DFT results

When vacant O site in amorphous InGaZnO4 (270 K/ps quench) (168-atom sample no. 6) is calculated with HISS + transition-state theory with r2SCAN prefactors (remark: a learned potential made the glass; not checked against measurements; the highest saddle's energy is only estimated), the base-10 logarithm of the defect diffusivity in cm²/s at 100 °C in the +2 charge state is -19.2, the base-10 logarithm of the defect diffusivity in cm²/s at 200 °C in the +2 charge state is -15.5, the base-10 logarithm of the defect diffusivity in cm²/s at 300 °C in the +2 charge state is -13.1 and the base-10 logarithm of the defect diffusivity in cm²/s at 400 °C in the +2 charge state is -11.3.
When interstitial H in a non-crystalline In-Ga-Zn mixed oxide (In:Ga:Zn = 2:3:1 by moles of metal) (174-atom sample no. 8) is calculated with HSE06 + transition-state theory with r2SCAN prefactors (remark: a learned potential made the glass; the activation energy is too high, to judge by measurements), the log10 D_eff [cm²/s] (T = 300 °C, E_F = CBM, trapping at q = -1) is -12.6 and the log10 D_eff [cm²/s] (T = 400 °C, E_F = CBM, trapping at q = -1) is -10.9.